Task: estimate the hybrid DFT (HSE06) result for Cd2CrAl3O8 [R-3m] (+2.25% shear strain between [11-20] and [0001]).
Answer: net spin moment 0.2 μB per atom